Calculated properties

CuAgCs<sub>2</sub>Te<sub>2</sub> (#187) by DFT (r2SCAN) => Debye temperature (elastic) 171.1 K
AgRuNi<sub>2</sub>C (#123), at the lattice parameters of MgRuNi<sub>2</sub>C by DFT (r2SCAN) => Debye temperature (elastic) 453.9 K, spin polarisation near the Fermi level -17.11 %
mercury indium sulfide (#82) by PBEsol+D3 => Debye temperature (elastic) 203.7 K
MoPdS<sub>4</sub> (#14) by DFT (r2SCAN) => Debye temperature (elastic) 435.9 K